Simulation summary

Crystal & Symmetry & Method & Elastic constant (C46) [GPa] \\
\hline
C6H4AgNO2 & P21/c, No. 14 & r²SCAN+rVV10 & 2.3 \\